Task: estimate the SG4 result for the (0 1 0) facet of monoclinic AgFeY₃ (space group P2₁/m, No. 11) (t_film = 7.6 Å).
Answer: calculated band gap E_g 0.00 eV